Calculated properties

| Formula | Symmetry | System | Method | Remark | Result |
|---|---|---|---|---|---|
| pyrite-type SiN₂(110) slab | - | t_film = 7.9 Å | LDA | - | ionization potential 5.8 eV |
| Ta₄WC₅ | I4/mmm | - | HSE06 | - | theoretical band gap 0.0 eV |
| GeS | - | nanosheet | r2SCAN+rVV10 | doubtful | ionization potential 6.7 eV |
| Hf₃ZrSe₆Te₂ | P2/m | neutral selenium self-interstitial, 24-atom supercell | HSE06+D3(BJ) | - | density of states within about 0.4 eV of the Fermi level 0.048 states/eV per atom |
| Mg2CdZnO4 | Pm | - | HISS | - | theoretical widest gap near the Fermi level 3.615 eV; theoretical gap between filled and empty levels 3.615 eV |
| Ir5GaAl4 | P4/mmm | neutral Ga-on-Ir antisite (site 1 of 3), 40-atom cell, from the pure elements | rMS-RPBEl | doubtful: it includes the strain energy of another functional's geometry | formation energy 2.7 eV |
| YCu₃Al₂ | P6/mmm | neutral copper antisite on the aluminum site, 36-atom supercell | r2SCAN | - | density of states within about 0.4 eV of the Fermi level 0.434 states/eV per atom |
| YbCuPbSe₃ | Cmcm | silver replacing copper, on 1 of 6 sublattice sites | r2SCAN | doubtful | density of states within about 0.4 eV of the Fermi level 2.136 states/eV per atom |
| YRh₄Ga₂Al | R3̄m | neutral aluminum antisite on the rhodium site (14-fold site), 32-atom supercell | r2SCAN+SOC | - | density of states within about 0.4 eV of the Fermi level 0.392 states/eV per atom |
| Au₄Ag₇ | P6̄m2 | - | PBEsol | - | density of states within about 0.4 eV of the Fermi level 0.277 states/eV per atom |
| Nb₂Ni₇(001) slab | C2/m | t_film = 17.6 Å | r2SCAN+rVV10 | - | surface energy 2.9 J/m² |
| NiWO₄(001) slab | P2₁/c | t_film = 7.5 Å | HSE06 | - | net magnetic moment 0.3 μB per atom |
| Ti4C3S | P63/mmc | - | SevenNet-l3i5 (machine-learned potential) | - | shear modulus (Hill average) 128.5 GPa; Young's modulus (Hill average) 320.0 GPa; elastic constant C11 374.0 GPa; elastic constant C12 117.2 GPa; elastic constant C13 135.5 GPa; elastic constant C33 361.0 GPa |
| MgSc3Ru2 | P4/mmm | (110) surface, 4.5 Å film | LDA | doubtful | density of states within about 0.2 eV of the Fermi level 0.740 states/eV per atom |
| V₄CrTe₄ | I4/m | - | MACE-MPA-0 (machine-learned potential) | - | volume 21 Å³ per atom |
| Ba₂Au₇Bi | P4̄m2 | cadmium replacing bismuth, on 1 of 4 sublattice sites | PBEsol | - | density of states within about 0.4 eV of the Fermi level 0.351 states/eV per atom |